Simulation summary

With DFT (PBEsol), we obtain for PbCdSnS3 (P3m1) (+1.5% biaxial strain in the (0001) plane, other dimensions held) a calculated band gap of 0.37 eV.
With HSE06 hybrid DFT, we obtain for Ir2Ti (Cmmm) a density of states within about 0.2 eV of the Fermi level of 0.431 states/eV per atom.
Calculations on GaInMg5 (P4/mmm) with SevenNet-0 (machine-learned potential) yield an elastic constant C44 of 10.46 GPa, a Poisson's ratio (Hill average) of 0.369, a longitudinal speed of sound in a polycrystal of 4.056 km/s, a transverse speed of sound in a polycrystal of 1.848 km/s and an elastic Debye temperature of 217.9 K.
Calculations on IrSrO6I (P312) with SevenNet-l3i5 (machine-learned potential) yield a volume of 15.2 Å³/atom.
With r²SCAN+D3(BJ), we obtain for Pd3Na2O4 (Immm) (+1% uniaxial strain along [001]) a volume of 12.1 Å³/atom.
With r2SCAN meta-GGA, we obtain for BeMgGe2As4 (I-4) a hole mass (harmonic mean over directions) of 0.211 m_e, a shear modulus (Hill average) of 39.62 GPa, a Young's modulus (Hill average) of 99.47 GPa, an elastic constant C11 of 103.4 GPa and an elastic constant C12 of 48.46 GPa.
With SevenNet-l3i5 (machine-learned potential), we obtain for Mg2CdSeTe2 (C222) (remark: doubtful: the cell is unstable against strain in DFT) a bulk modulus of 44 GPa.
Calculations on BiLu3Sb2O6 (C2/m) with DFT (PBEsol) yield a volume of 16.8 Å³/atom.